| formula | symmetry | case | functional | result |
|---|---|---|---|---|
| Sn4 V6 Zr1 | C2/m | - | r2SCAN | DOS near EF (about ±0.4 eV) 0.569 states/eV per atom |
| VHfTaC3 | I4mm | (110) surface, 8.8 Å film | SOGGA | work function 3.61 eV |
| NiCu3Al | R3m | - | SevenNet-l3i5 (machine-learned potential) | formation energy -0.04 eV atom⁻¹ |
| CaPt3P | Pm | - | optB88-vdW | DOS near EF (about ±0.4 eV) 0.457 states/eV per atom |
| Au2 Ca2 La1(1 0 1) surface | P4/mbm | 7.6 Å film | HSE06 | DOS near EF (about ±0.2 eV) 0.621 states/eV per atom |
| Ru2 Ti3(1 1 0) surface | P4/mmm | 4.3 Å film | PBEsol | surface energy 2.41 J m⁻² |
| Ga1 In2 P2 Sb1(0 1 0) surface | Imm2 | 18.8 Å film | vdW-DF-C09 | valence band maximum below the vacuum level 4.52 eV |
| As3 Cd2 P1 Si2 | C2 | - | r2SCAN0 | calculated VBM–CBM gap 2.58 eV |